HSE06 gives an N vacancy near the interface of Al2O3 on GaN(0001) (1.5 Å into the GaN from interface 1, the Ga face, (0001), of GaN against Al2O3) (remark: one site in one model; shallow levels aren't counted; the defect moves or rebonds away from this site; includes a wider rearrangement of the stack) a preferred charge state in the p-type limit (Fermi level at the GaN VBM) of 3 e and a stable charge state for the Fermi level at the GaN conduction band minimum of 1 e.